DFT results

Task: estimate the WC result for WMnPb2O6 (space group C2/m).
Answer: net magnetic moment μ 0.50 μ_B/atom

Task: estimate the HSE06 hybrid DFT result for Co2NbGe (space group Fm-3m).
Answer: net magnetic moment μ 0.75 μ_B/atom

Q: What does r2SCAN meta-GGA give for TaNiF6 (space group P4/mmm) (ordered, space group P4/mmm, 67% unlike pairs)?
A: The net magnetic moment μ is 0.36 μ_B/atom.

Task: estimate the DFT (PBEsol) result for Rh2NpSi2 (space group I4/mmm).
Answer: net magnetic moment μ 0.78 μ_B/atom

Task: estimate the DFT (PBEsol) result for TiFe2Ag2Se6 (space group P-31m).
Answer: net magnetic moment μ 0.13 μ_B/atom

Q: What does HSE06 hybrid DFT give for CoGeO3 (space group Cmcm) (remark: not the ground state)?
A: The net magnetic moment μ is 0.60 μ_B/atom.

Q: What does DFT (PBEsol) give for CrMoSb4 (space group Cm) (+1.2% equibiaxial strain in (001))?
A: The net magnetic moment μ is 0.00 μ_B/atom.

Q: What does MVS give for GaMn3 (space group Pm-3m)?
A: The net magnetic moment μ is 2.58 μ_B/atom.
In the lab, GaMn3 (tetragonal D0_22, I4/mmm) shows a saturation moment per atom of 0.25 μB (approximate value).

Task: estimate the MS2 result for VBPO (space group P4/nmm).
Answer: net magnetic moment μ 0.63 μ_B/atom

Task: estimate the r2SCAN meta-GGA result for Co8Ir4AlTaTi2 (space group Fmm2).
Answer: net magnetic moment μ 0.67 μ_B/atom

Q: What does MS2 give for a sheet of CoI2 (on the lattice of CdI2)?
A: The net magnetic moment μ is 1.00 μ_B/atom.

Q: What does HSEsol give for TmKO2 (space group R-3m)?
A: The net magnetic moment μ is 0.50 μ_B/atom.